DFT results

BaO (space group P4/nmm), on the lattice of PbO
functional: DFT-LDA
remark: doubtful
hole mass (harmonic mean over directions): 1.457 m_e

tetragonal GaInK2Se4 (space group I-42m, no. 121)
functional: GGA-PBEsol
hole mass (harmonic mean over directions): 0.771 m_e
shear modulus (Hill average): 14.64 GPa
Young's modulus (Hill average): 36.68 GPa
elastic constant C11: 42.32 GPa
elastic constant C12: 13.15 GPa

monoclinic CdMg5O6 (space group P2/m, no. 10), in the Mg5ZnO6 lattice
functional: RPBE
hole mass (harmonic mean over directions): 1.157 m_e

trigonal Al4Se3S (space group P3m1, no. 156)
functional: PBEsol+D3(BJ)
hole mass (harmonic mean over directions): 0.442 m_e

tetragonal SnHf2Sr3O9 (space group P4/mmm, no. 123)
functional: GLLB-SC
hole mass (harmonic mean over directions): 1.948 m_e

rhombohedral WHfLi2O6 (space group R3, no. 146), +1.5% shear deformation between [0001] and [1-100]
functional: GGA-PBE
hole mass (harmonic mean over directions): 2.381 m_e
energy relative to the unstrained cell: 0.675 meV/atom
shear stress: 1.315 GPa

rhombohedral lithium metathioborate (space group R3m, no. 160)
functional: GGA-PBEsol
hole mass (harmonic mean over directions): 0.771 m_e

rhombohedral SnGeSeTe (space group R3m, no. 160)
functional: r2SCAN+rVV10+SOC
remark: doubtful
hole mass (harmonic mean over directions): 0.242 m_e

monoclinic Sb6C5O5 (space group Cm, no. 8)
functional: r²SCAN
remark: doubtful
hole mass (harmonic mean over directions): 0.541 m_e

orthorhombic perovskite barium metaplumbate, uniaxial [100] strain of -1.5%
functional: GGA-PBE
remark: doubtful: the gap is so narrow that the bands may be inverted
hole mass (harmonic mean over directions): 2.334 m_e

Si3Ge3N8 (space group Pm), +0.5% biaxial strain in the (001) plane
functional: DFT-LDA
hole mass (harmonic mean over directions): 1.162 m_e

zinc blende boron phosphide
functional: GGA-PBE
hole mass (harmonic mean over directions): 0.281 m_e

In2Ga2SSe3 (space group P3m1), -3% biaxial strain in the (0001) plane, other dimensions held
functional: PBE+D3(BJ)
hole mass (harmonic mean over directions): 0.384 m_e
energy relative to the unstrained cell: 16.56 meV/atom
mean in-plane stress, positive in tension: -3.457 GPa

InCu7O4 (space group C2/m), +1% uniaxial strain along [001]
functional: DFT-LDA
hole mass (harmonic mean over directions): 1.500 m_e

rhombohedral Ti2BiLiO6 (space group R3, no. 146), +1% equibiaxial strain in (0001)
functional: r²SCAN
hole mass (harmonic mean over directions): 2.237 m_e
energy relative to the unstrained cell: 1.971 meV/atom
mean in-plane stress, positive in tension: 2.727 GPa

rhombohedral Ge5Si3 (space group R3m, no. 160), uniaxial [0001] strain of +0.75%
functional: GFN1-xTB (tight binding)
remark: doubtful: the gap is so narrow that the bands may be inverted
hole mass (harmonic mean over directions): 0.141 m_e